Simulation summary

[rev-vdW-DF2] (1 1 0)-oriented La2IrPd surface [#225], film thickness 10.1 Å (remark: doubtful: it includes the strain energy of another functional's geometry): surface energy = 1.0 J/m^2
[GAM] (1 1 0)-oriented Rh3Pd surface [#123], film thickness 5.7 Å (remark: doubtful: it includes the strain energy of another functional's geometry): surface energy = 1.9 J/m^2
[HISS] (1 1 0)-oriented La3AuZn2 surface [#123], film thickness 5.3 Å (remark: doubtful: it includes the strain energy of another functional's geometry): surface energy = 0.9 J/m^2
[Tersoff (force field)] (11-20)-oriented zinc oxide surface [#160], film thickness 4.8 Å: surface energy = 0.7 J/m^2
[DFT (PBEsol)] (1 0 0)-oriented SrZn2AlSi surface [#107], film thickness 8.5 Å: surface energy = 1.0 J/m^2
[r2SCAN meta-GGA] (1 0 0)-oriented Hf3Si2 surface [#127], film thickness 10.5 Å: surface energy = 2.5 J/m^2
[PET-OMat-S (machine-learned potential)] SrAuAg2 [R3m], (11-20) surface, 7.0 Å film: surface energy = 0.6 J/m^2
[SCAN] (1 1 0)-oriented ordered In0.5Al0.5As0.5Sb0.5 surface [#31], film thickness 15.0 Å (remark: doubtful: it includes the strain energy of another functional's geometry): surface energy = 0.5 J/m^2